| compound | system | theory | remark | ¹⁷O quadrupole coupling C_Q (eQV_zz/h) [MHz] |
|---|---|---|---|---|
| amorphous InGaZnO4 | O atom (bonded to 1 In, 1 Ga and 2 Zn at 1.93 to 2.28 Å), defect-free, quenched sample 1 | r²SCAN with semicore states | such values missed their lab check; a learned potential made the glass | -1.70 |